Relaxed structures from a DFT study of interstitial O near the interface of amorphous HfO2 on amorphous InGa3Zn2O8

They can include metastable forms and reference structures, such as a clean host or a free molecule. Learned potentials proposed many of the starting structures, and made any amorphous part.

A periodic cell (Ga30Hf40In10O161Zn20), relaxed in r2SCAN:
261
Lattice="11 0 0 0 11 0 0 0 25.96" pbc="T T T"
O 6.274 8.392 0.002
Ga 0.865 4.835 0.173
O 0.647 1.331 0.385
Ga 1.808 9.358 0.548
O 4.517 5.73 0.716
O 4.281 10.979 0.657
O 0.468 8.108 0.845
O 10.28 5.831 0.935
O 3.442 8.451 0.889
Zn 4.779 1.875 0.973
In 9.752 2.43 1.098
O 7.706 9.955 1.307
Zn 7.307 0.847 1.71
O 1.832 5.501 1.652
O 7.176 5.847 1.7
Zn 7.076 7.961 1.772
In 9.795 9.787 1.815
O 1.075 10.373 1.948
Ga 1.423 1.288 2.138
O 6.231 2.607 2.117
Zn 5.714 4.556 2.06
Ga 4.506 9.765 2.086
O 3.173 2.024 2.168
Ga 0.516 6.769 2.252
O 9.008 7.755 2.333
O 0.6 3.027 2.384
In 3.478 6.751 2.436
O 9.365 0.844 2.455
O 8.895 3.719 2.547
Ga 8.892 5.61 2.527
Zn 2.635 3.834 2.685
O 5.236 8.065 2.835
O 5.786 0.05 2.97
O 1.744 7.844 3.105
O 4.247 4.893 3.35
O 10.601 5.801 3.548
O 3.374 10.154 3.495
Zn 7.526 2.899 3.621
Zn 4.084 1.015 3.695
Ga 1.534 9.643 3.717
Ga 0.174 4.074 3.88
O 10.295 9.628 3.958
O 1.209 0.753 4.083
O 8.188 6.021 4.297
In 10.124 0.785 4.489
In 9.057 7.937 4.488
Ga 6.754 10.634 4.457
O 1.911 4.269 4.555
Ga 5.447 7.851 4.689
O 7.098 8.868 4.68
O 8.058 0.935 4.914
O 3.49 6.886 4.862
O 10.236 2.973 5.018
O 6.545 3.543 5.09
Ga 3.494 5.033 5.138
O 3.712 1.999 5.237
Ga 7.208 5.152 5.547
O 1.557 9.195 5.533
O 5.918 6.429 5.719
O 5.889 0.244 5.97
In 1.964 1.278 6.04
Ga 2.772 8.013 6.119
Zn 5.017 2.845 6.34
O 4.595 8.669 6.306
O 9.721 7.911 6.46
O 10.853 0.329 6.556
Ga 7.531 1.09 6.723
Zn 0.016 9.323 6.674
Ga 10.455 3.416 6.78
O 4.081 4.59 6.842
Ga 4.738 10.36 7.063
O 1.087 2.707 7.284
O 7.966 5.174 7.263
O 10.563 5.163 7.292
O 2.954 10.777 7.251
Zn 5.695 7.271 7.392
O 6.484 2.327 7.538
O 9.177 2.312 7.605
Ga 9.138 6.603 7.609
O 2.052 7.462 7.728
O 8.342 10.744 7.792
Ga 9.964 0.609 8.218
O 3.942 2.05 8.189
Zn 0.947 5.915 8.276
O 7.421 7.629 8.254
O 5.781 10.342 8.572
In 7.72 3.602 8.676
Ga 4.192 4.834 8.717
O 0.379 9.844 8.673
O 4.555 6.761 8.88
Ga 7.466 9.405 8.857
Ga 2.197 10.371 8.873
Zn 5.62 1.335 9.097
Zn 1.476 2.673 9.068
O 3.521 3.066 9.177
O 10.204 6.908 9.213
O 5.962 4.638 9.518
Ga 2.843 7.451 9.474
O 2.391 5.519 9.621
O 3.429 9.235 9.648
O 1.928 0.825 9.938
Ga 10.714 8.703 10.019
O 9.939 1.002 10.06
O 7.2 2.026 10.091
O 8.944 9.338 10.147
In 6.333 6.645 10.181
O 8.844 4.174 10.455
O 6.425 8.848 10.495
O 1.321 7.85 10.615
Ga 9.553 5.882 10.68
Ga 4.864 9.894 10.721
O 4.87 0.725 10.783
O 1.069 3.17 10.811
Ga 8.338 0.915 11.027
Zn 0.512 0.442 11.176
In 3.317 1.967 11.203
O 8.144 6.866 11.193
Ga 1.835 4.831 11.428
Zn 7.199 3.436 11.546
O 3.524 4.001 11.667
O 10.967 5.354 11.704
Ga 7.947 8.804 11.704
O 5.068 6.681 11.852
O 0.085 9.618 11.875
In 10.24 3.154 12.05
O 7.707 10.676 12.229
O 4.545 9.385 12.433
O 8.34 2.099 12.511
Ga 4.714 5.056 12.506
Ga 1.129 8.054 12.507
O 10.96 1.297 12.838
O 2.11 6.329 12.82
O 2.769 0.913 12.905
O 6.219 4.122 12.954
Zn 5.693 8.031 13.204
O 1.277 3.733 13.349
O 10.59 7.428 13.429
O 7.592 8.235 13.396
Zn 10.358 10.408 13.483
Zn 3.451 10.22 13.657
O 9.69 4.215 13.816
Hf 0.238 5.533 13.882
Hf 7.406 0.799 14.096
Hf 1.55 1.946 14.104
O 2.11 8.622 14.063
O 4.289 5.24 14.355
Zn 8.917 7.451 14.555
O 5.72 2.025 14.697
Hf 3.176 6.925 14.715
O 8.913 10.668 14.752
Hf 5.734 4.019 15.033
O 4.918 7.934 14.978
O 0.531 10.802 15.059
O 8.459 2.134 15.338
O 6.115 10.615 15.272
O 1.655 5.677 15.37
O 3.023 2.439 15.491
O 3.295 10.581 15.544
O 7.325 5.061 15.582
O 10.064 5.956 15.625
O 0.383 2.209 15.753
Hf 9.13 4.083 15.818
Hf 9.936 0.851 16.111
Hf 4.598 0.994 16.115
O 7.938 7.872 16.173
Hf 1.556 9.464 16.163
Hf 6.159 8.865 16.433
O 2.695 7.677 16.605
O 10.985 8.114 16.706
O 5.393 3.94 17.012
O 10.954 4.125 17.061
Hf 0.682 6.214 17.089
Hf 1.823 2.996 17.15
O 10.119 10.386 17.503
O 5.947 1.21 17.607
O 5.467 7.189 17.555
O 8.431 4.276 17.72
Hf 9.129 8.497 17.747
Hf 6.846 5.638 17.794
O 9.51 1.838 17.883
O 3.491 1.877 17.887
O 4.935 9.717 17.926
O 7.489 9.706 17.898
O 2.138 10.097 17.901
O 2.182 4.829 18.014
Hf 3.677 8.084 18.438
O 1.038 1.785 18.555
O 8.231 6.849 18.686
Hf 5.274 2.848 18.793
Hf 10.051 3.651 18.904
O 10.745 5.768 18.908
O 1.646 7.515 18.984
Hf 6.403 10.943 19.216
Hf 10.064 0.421 19.255
Hf 2.67 0.504 19.319
O 6.062 4.778 19.402
O 10.129 8.441 19.545
O 3.828 6.462 19.677
O 6.914 2.1 19.787
Hf 1.777 5.623 19.924
O 4.626 0.933 19.985
O 3.248 9.425 20.091
O 8.355 10.81 20.119
O 0.767 10.795 20.184
O 0.724 3.9 20.32
O 8.85 4.529 20.267
O 4.184 3.441 20.424
Hf 9.457 6.503 20.449
O 9.85 2.087 20.459
Hf 0.962 8.775 20.515
O 6.132 9.744 20.922
O 2.361 1.607 21.128
Hf 4.741 5.321 21.172
Hf 7.614 3.247 21.282
O 0.405 6.79 21.268
O 8.048 7.685 21.314
Hf 0.554 2.285 21.528
O 2.655 5.583 21.745
Hf 8.092 9.629 21.805
Hf 4.366 9.043 21.86
O 10.262 9.462 21.93
Hf 4.211 2.008 21.994
O 6.64 4.898 21.967
O 5.289 7.177 22.01
O 2.279 8.435 22.144
O 6.228 2.133 22.495
O 9.135 5.72 22.482
O 4.227 10.96 22.515
O 8.709 2.796 22.927
O 4.246 3.968 22.892
Hf 7.23 6.675 22.945
O 0.481 3.468 23.121
Hf 1.629 6.758 23.074
O 0.423 0.928 23.225
O 7.173 8.712 23.476
O 8.659 10.762 23.479
Hf 10.655 10.145 23.737
Hf 9.664 4.361 23.855
O 3.172 1.709 24.012
O 0.334 8.2 23.969
O 4.267 8.918 24.005
Hf 7.108 2.196 24.4
O 3.098 6.351 24.4
O 0.304 5.782 24.5
O 5.791 5.958 24.453
Hf 3.924 10.856 24.552
O 6.068 0.31 24.687
Hf 1.273 2.162 24.663
O 8.45 6.625 24.739
Hf 4.141 4.473 24.779
O 1.917 10.297 24.947
O 8.021 3.946 25.024
Hf 7.491 9.948 25.141
Hf 4.629 7.451 25.345
O 5.425 2.998 25.392
Hf 10.183 7.35 25.387
O 10.669 3.483 25.517
O 2.328 3.813 25.459
O 9.59 9.414 25.485
Zn 7.203 5.49 25.8
O 8.216 1.292 25.878

A periodic cell (Ga30Hf40In10O161Zn20), relaxed in r2SCAN:
261
Lattice="11 0 0 0 11 0 0 0 25.96" pbc="T T T"
O 6.28 8.387 0.025
Ga 0.877 4.829 0.187
O 0.632 1.311 0.368
Ga 1.832 9.352 0.561
O 4.538 5.73 0.748
O 4.316 10.975 0.658
O 0.471 8.121 0.852
O 3.464 8.444 0.907
Zn 4.82 1.874 0.985
O 10.301 5.834 0.951
In 9.76 2.425 1.083
O 7.74 9.946 1.308
Zn 7.327 0.836 1.693
O 1.851 5.513 1.665
O 7.195 5.821 1.719
Zn 7.098 7.961 1.782
In 9.83 9.791 1.801
O 1.105 10.374 1.958
Ga 1.437 1.283 2.102
O 3.192 2.007 2.144
O 6.301 2.615 2.13
Zn 5.716 4.543 2.09
Ga 4.523 9.755 2.079
O 0.644 3.058 2.323
Ga 0.548 6.789 2.257
O 9.029 7.749 2.338
O 9.382 0.851 2.461
Ga 8.918 5.65 2.525
In 3.502 6.741 2.479
O 9.04 3.745 2.634
Zn 2.62 3.816 2.646
O 5.245 8.061 2.873
O 5.815 0.039 2.953
O 1.775 7.872 3.103
O 4.204 4.84 3.363
O 3.398 10.161 3.494
Zn 7.625 2.844 3.632
O 10.652 5.833 3.576
Zn 4.113 0.987 3.684
Ga 1.567 9.665 3.745
Ga 0.061 4.045 3.799
O 10.339 9.628 3.942
O 1.204 0.831 4.04
O 8.224 6.047 4.303
Ga 6.833 10.663 4.418
In 10.121 0.75 4.516
In 9.124 7.937 4.498
O 1.859 4.038 4.632
O 7.167 8.89 4.647
Ga 5.522 7.925 4.714
O 8.055 1.029 4.892
O 3.389 6.775 4.888
O 3.823 2.12 5.126
O 10.299 2.937 5.055
O 6.649 3.576 5.076
Ga 3.448 4.946 5.153
Ga 7.231 5.205 5.546
O 1.569 9.201 5.555
In 1.876 1.951 5.719
O 5.898 6.451 5.696
O 5.991 0.173 5.956
Ga 2.714 7.937 6.101
Zn 5.146 2.913 6.19
O 4.542 8.673 6.294
O 10.714 0.343 6.543
O 9.704 7.945 6.482
Zn 10.999 9.378 6.66
Ga 7.51 1.107 6.761
Ga 10.33 3.467 6.821
O 4.063 4.497 6.853
Ga 4.927 10.28 7.115
O 2.39 0.27 7.168
O 0.993 2.866 7.343
O 7.902 5.188 7.283
O 10.467 5.224 7.263
Zn 5.652 7.169 7.423
O 6.32 2.285 7.577
O 9.044 2.328 7.581
Ga 9.091 6.638 7.633
O 3.76 0.587 7.652
O 1.983 7.401 7.694
O 8.309 10.741 7.802
Ga 9.92 0.596 8.22
O 7.399 7.616 8.248
Zn 0.89 5.858 8.285
In 7.641 3.607 8.696
O 0.286 9.852 8.673
O 5.856 10.293 8.672
Ga 4.148 4.701 8.795
Ga 2.082 10.422 8.83
O 4.51 6.691 8.889
Ga 7.489 9.378 8.89
Zn 1.726 2.647 9.028
Zn 5.354 1.586 9.142
O 3.711 2.931 9.205
O 10.181 6.914 9.24
Ga 2.809 7.443 9.407
O 3.408 9.257 9.363
O 5.963 4.646 9.569
O 2.337 5.492 9.602
O 1.897 0.802 9.983
Ga 10.696 8.692 10.035
O 9.86 1.021 10.05
O 7.1 2.071 10.109
In 6.297 6.634 10.225
O 8.921 9.321 10.178
O 8.834 4.169 10.45
O 6.392 8.782 10.538
O 1.355 7.893 10.598
Ga 4.834 9.889 10.564
O 4.798 0.706 10.739
Ga 9.526 5.879 10.697
O 1.084 3.164 10.77
Ga 8.245 0.942 11.006
Zn 0.438 0.46 11.154
In 3.289 2.004 11.215
O 8.122 6.85 11.235
Ga 1.816 4.825 11.404
Zn 7.2 3.478 11.569
O 3.493 4.027 11.732
O 10.957 5.35 11.698
Ga 7.911 8.803 11.726
O 5.027 6.674 11.879
O 0.065 9.613 11.865
In 10.247 3.149 12.027
O 7.642 10.692 12.217
O 4.373 9.342 12.268
O 8.329 2.105 12.505
Ga 1.128 8.058 12.499
Ga 4.697 5.06 12.55
O 10.958 1.296 12.842
O 2.082 6.34 12.826
O 2.801 0.963 12.938
O 6.214 4.137 12.988
Zn 5.607 8.11 13.138
O 1.244 3.732 13.357
O 10.561 7.433 13.41
O 7.519 8.262 13.415
Zn 10.353 10.405 13.478
Zn 3.434 10.225 13.597
O 9.673 4.218 13.808
Hf 0.222 5.539 13.875
Hf 7.398 0.813 14.085
Hf 1.542 1.954 14.109
O 2.083 8.63 14.07
O 4.277 5.246 14.4
Zn 8.888 7.468 14.523
O 5.713 2.03 14.708
Hf 3.16 6.933 14.708
O 8.9 10.675 14.736
O 4.89 7.973 14.945
Hf 5.724 4.021 15.054
O 0.508 10.791 15.059
O 8.457 2.142 15.338
O 6.105 10.619 15.259
O 1.641 5.683 15.366
O 3.02 2.449 15.505
O 3.289 10.58 15.504
O 7.315 5.067 15.603
O 10.058 5.96 15.624
O 0.391 2.186 15.777
Hf 9.122 4.094 15.81
Hf 9.923 0.849 16.108
Hf 4.586 0.985 16.106
Hf 1.56 9.467 16.146
O 7.944 7.876 16.162
Hf 6.158 8.86 16.402
O 2.692 7.675 16.604
O 10.987 8.117 16.71
O 5.397 3.944 17.038
O 10.951 4.124 17.058
Hf 0.676 6.215 17.081
Hf 1.82 2.991 17.158
O 5.468 7.182 17.532
O 10.104 10.386 17.505
O 5.939 1.203 17.605
O 8.432 4.274 17.727
Hf 9.127 8.494 17.742
Hf 6.844 5.631 17.801
O 9.51 1.837 17.887
O 3.487 1.872 17.895
O 4.933 9.709 17.907
O 7.482 9.7 17.886
O 2.145 10.107 17.888
O 2.18 4.828 18.015
Hf 3.683 8.079 18.426
O 1.033 1.788 18.579
O 8.231 6.848 18.688
Hf 5.274 2.837 18.798
Hf 10.051 3.65 18.9
O 10.75 5.766 18.912
O 1.654 7.514 18.988
Hf 6.404 10.932 19.203
Hf 10.069 0.422 19.252
Hf 2.672 0.496 19.319
O 6.072 4.769 19.422
O 10.134 8.433 19.546
O 3.841 6.459 19.675
O 6.918 2.092 19.787
Hf 1.783 5.621 19.92
O 4.629 0.925 19.989
O 3.255 9.42 20.088
O 8.358 10.8 20.113
O 0.77 10.787 20.186
O 0.728 3.902 20.328
O 8.858 4.529 20.277
O 4.186 3.435 20.432
Hf 9.464 6.503 20.448
O 9.847 2.085 20.465
Hf 0.967 8.768 20.512
O 6.136 9.733 20.916
O 2.368 1.596 21.137
Hf 4.751 5.317 21.17
Hf 7.618 3.244 21.276
O 0.412 6.787 21.274
O 8.049 7.679 21.32
Hf 0.561 2.282 21.517
O 2.666 5.582 21.745
Hf 8.092 9.624 21.799
Hf 4.373 9.036 21.858
O 10.261 9.454 21.93
Hf 4.218 1.999 21.994
O 6.647 4.893 21.981
O 5.295 7.17 22.018
O 2.289 8.432 22.148
O 6.235 2.13 22.5
O 9.144 5.725 22.497
O 4.242 10.952 22.521
O 8.712 2.795 22.929
O 4.25 3.961 22.901
Hf 7.237 6.669 22.951
O 0.492 3.459 23.122
Hf 1.642 6.755 23.073
O 0.434 0.92 23.225
O 7.173 8.708 23.48
O 8.663 10.756 23.478
Hf 10.658 10.141 23.73
Hf 9.678 4.353 23.85
O 3.184 1.704 24.018
O 0.346 8.199 23.972
O 4.283 8.91 24.015
Hf 7.121 2.196 24.396
O 3.106 6.343 24.415
O 0.317 5.779 24.51
O 5.797 5.949 24.468
Hf 3.941 10.85 24.557
O 6.093 0.309 24.693
Hf 1.284 2.157 24.656
Hf 4.152 4.465 24.782
O 8.452 6.637 24.76
O 8.042 3.944 25.035
O 1.947 10.29 24.963
Hf 7.503 9.933 25.136
O 5.444 2.997 25.403
Hf 10.196 7.345 25.386
Hf 4.636 7.443 25.357
O 10.682 3.485 25.517
O 2.339 3.805 25.475
O 9.602 9.411 25.479
Zn 7.21 5.483 25.81
O 8.237 1.299 25.881

A periodic cell (Ga30Hf40In10O161Zn20, charge +1, net moment 1 μB), relaxed in r2SCAN:
261
Lattice="11 0 0 0 11 0 0 0 25.96" pbc="T T T"
O 6.237 8.404 0.015
Ga 0.831 4.853 0.115
O 0.583 1.278 0.343
Ga 1.786 9.341 0.527
O 4.503 5.732 0.672
O 4.304 10.955 0.661
Zn 4.776 1.855 0.947
O 10.237 5.842 0.915
O 0.444 8.095 0.855
O 3.428 8.44 0.874
In 9.73 2.396 1.055
O 7.689 9.943 1.312
O 1.788 5.508 1.6
Zn 7.279 0.816 1.724
O 7.15 5.816 1.672
Zn 7.032 7.95 1.767
In 9.773 9.77 1.812
Zn 5.676 4.53 1.949
O 1.044 10.335 1.939
Ga 1.376 1.231 2.093
O 3.126 1.986 2.109
O 6.227 2.599 2.11
Ga 4.509 9.737 2.085
Ga 0.487 6.755 2.249
O 0.552 2.965 2.326
In 3.459 6.762 2.336
O 8.945 7.748 2.354
O 9.323 0.838 2.475
Zn 2.5 3.8 2.509
Ga 8.858 5.652 2.497
O 8.991 3.743 2.576
O 5.212 8.026 2.878
O 5.766 0.03 3
O 1.73 7.8 3.132
O 4.161 4.857 3.196
Zn 7.563 2.926 3.54
O 10.546 5.808 3.54
O 3.342 10.121 3.471
Zn 3.993 0.979 3.632
Ga 1.509 9.603 3.724
Ga 10.989 4.011 3.78
O 10.303 9.577 3.969
O 1.169 0.707 4.056
O 8.111 6.014 4.291
O 1.766 4.198 4.429
In 10.081 0.741 4.497
In 9.016 7.914 4.505
Ga 6.714 10.605 4.501
Ga 5.425 7.785 4.746
Ga 3.315 4.994 4.846
O 7.046 8.835 4.758
O 3.462 6.831 4.9
O 8.041 0.847 4.999
O 10.201 2.918 5.035
O 6.62 3.5 5.055
O 3.636 1.983 5.189
Ga 7.199 5.132 5.576
O 1.623 9.244 5.589
O 5.859 6.354 5.809
O 5.817 0.271 5.984
In 1.899 1.173 6.002
Zn 5.239 2.486 5.997
Ga 2.753 7.955 6.162
O 4.569 8.613 6.388
O 10.844 0.286 6.549
O 4.154 4.347 6.451
O 9.724 7.852 6.463
Zn 0.006 9.273 6.664
Ga 7.559 1.049 6.82
Ga 10.48 3.352 6.796
Ga 4.75 10.311 7.127
O 1.113 2.631 7.295
O 7.946 5.137 7.293
O 10.56 5.093 7.341
O 3.045 10.979 7.388
O 3.458 4.848 7.466
Zn 5.625 7.151 7.513
O 9.141 2.248 7.589
O 6.374 2.282 7.567
Ga 9.147 6.558 7.638
O 2.049 7.436 7.779
O 8.376 10.681 7.815
Ga 10.002 0.546 8.248
Zn 0.974 5.848 8.302
O 7.402 7.586 8.296
O 5.82 10.376 8.599
In 7.741 3.559 8.692
O 0.378 9.826 8.658
Ga 7.469 9.38 8.888
Ga 2.207 10.301 8.896
Zn 1.781 2.612 9.021
O 4.59 6.6 9.073
Zn 5.508 1.461 9.174
O 3.817 2.783 9.197
O 10.232 6.891 9.218
Ga 4.194 4.605 9.477
Ga 2.869 7.39 9.517
O 3.502 9.17 9.573
O 2.335 5.504 9.738
O 6.116 4.573 9.828
O 1.957 0.735 9.97
Ga 10.729 8.688 10.029
O 9.953 1.006 10.069
O 7.212 1.996 10.062
O 8.97 9.324 10.154
In 6.424 6.665 10.269
O 8.918 4.149 10.428
O 6.467 8.854 10.534
O 1.351 7.896 10.631
Ga 9.604 5.862 10.686
Ga 4.88 9.866 10.721
O 4.878 0.683 10.809
O 1.252 3.111 10.795
Ga 8.339 0.921 11.029
Zn 0.521 0.44 11.183
In 3.324 1.962 11.209
O 8.238 6.872 11.257
Zn 7.177 3.472 11.511
O 3.721 4.15 11.468
Ga 1.866 4.797 11.521
O 10.988 5.277 11.718
Ga 8.01 8.823 11.741
O 5.162 6.724 11.932
O 0.081 9.627 11.899
In 10.259 3.136 11.999
O 7.743 10.686 12.245
O 4.495 9.355 12.421
O 8.343 2.127 12.49
Ga 1.142 8.072 12.526
Ga 4.81 5.109 12.584
O 0.018 1.338 12.839
O 2.134 6.353 12.833
O 2.855 0.969 12.954
O 6.264 4.105 13.015
Zn 5.727 8.109 13.248
O 1.46 3.79 13.299
O 10.601 7.399 13.407
O 7.627 8.266 13.427
Zn 10.372 10.44 13.494
Zn 3.465 10.23 13.672
O 9.82 4.128 13.852
Hf 0.269 5.532 13.893
Hf 7.424 0.823 14.107
Hf 1.605 2.001 14.104
O 2.108 8.632 14.088
O 4.286 5.23 14.382
Zn 8.94 7.449 14.571
O 5.737 2.023 14.728
Hf 3.186 6.939 14.728
O 8.929 10.692 14.761
O 4.924 7.944 14.999
Hf 5.738 4.008 15.073
O 0.539 10.806 15.061
O 8.477 2.149 15.343
O 6.128 10.613 15.265
O 1.67 5.676 15.382
O 3.068 2.466 15.507
O 7.335 5.061 15.595
O 10.07 5.963 15.611
O 3.295 10.584 15.553
O 0.438 2.215 15.752
Hf 9.14 4.095 15.825
Hf 9.966 0.869 16.11
Hf 4.61 0.981 16.13
O 7.947 7.869 16.187
Hf 1.553 9.471 16.17
Hf 6.176 8.874 16.443
O 2.696 7.681 16.614
O 10.987 8.114 16.706
O 5.405 3.974 17.049
O 10.965 4.134 17.062
Hf 0.692 6.221 17.096
Hf 1.845 3.007 17.161
O 10.138 10.396 17.496
O 5.965 1.226 17.61
O 5.481 7.205 17.573
O 8.445 4.287 17.734
Hf 9.14 8.508 17.75
Hf 6.857 5.648 17.81
O 9.531 1.85 17.878
O 3.506 1.877 17.892
O 4.94 9.742 17.916
O 7.503 9.721 17.899
O 2.143 10.097 17.912
O 2.192 4.842 18.02
Hf 3.686 8.096 18.437
O 1.055 1.797 18.565
O 8.243 6.862 18.7
Hf 5.283 2.856 18.801
Hf 10.064 3.661 18.907
O 10.754 5.779 18.913
O 1.655 7.525 18.989
Hf 6.415 10.957 19.213
Hf 10.069 0.428 19.251
Hf 2.682 0.509 19.317
O 6.091 4.78 19.43
O 10.137 8.457 19.548
O 3.838 6.47 19.674
O 6.925 2.108 19.789
Hf 1.786 5.633 19.926
O 4.639 0.945 19.991
O 3.261 9.436 20.09
O 8.361 10.822 20.122
O 0.77 10.811 20.192
O 0.738 3.909 20.325
O 8.871 4.541 20.285
O 9.861 2.094 20.449
O 4.182 3.454 20.419
Hf 9.463 6.518 20.452
Hf 0.967 8.791 20.508
O 6.136 9.754 20.913
O 2.377 1.602 21.128
Hf 4.745 5.333 21.169
Hf 7.608 3.27 21.27
O 0.405 6.804 21.272
O 8.056 7.705 21.322
Hf 0.569 2.278 21.506
O 2.662 5.603 21.747
Hf 4.374 9.059 21.847
Hf 8.088 9.648 21.806
O 10.255 9.473 21.938
Hf 4.218 2.014 21.983
O 6.639 4.912 21.98
O 5.287 7.19 22.007
O 2.277 8.455 22.139
O 6.228 2.147 22.497
O 9.129 5.738 22.503
O 4.239 10.972 22.518
O 8.707 2.784 22.908
O 4.239 3.97 22.883
Hf 7.225 6.695 22.936
O 0.494 3.455 23.111
Hf 1.623 6.782 23.058
O 0.431 0.924 23.209
O 7.131 8.742 23.467
O 8.652 10.771 23.492
Hf 10.648 10.159 23.738
Hf 9.675 4.333 23.813
O 3.177 1.717 24.025
O 0.342 8.222 23.983
O 4.249 8.926 23.99
Hf 7.103 2.206 24.389
O 5.779 5.96 24.432
O 3.074 6.343 24.399
O 0.279 5.791 24.472
Hf 3.928 10.862 24.548
O 6.067 0.326 24.692
Hf 1.267 2.148 24.651
O 8.402 6.71 24.748
Hf 4.116 4.469 24.762
O 8.034 3.955 25.004
O 1.927 10.307 24.952
Hf 7.478 9.947 25.135
Hf 4.626 7.452 25.292
O 5.425 3.018 25.404
Hf 10.163 7.359 25.369
O 10.662 3.476 25.498
O 2.311 3.804 25.469
O 9.58 9.423 25.495
Zn 7.208 5.501 25.76
O 8.194 1.301 25.893
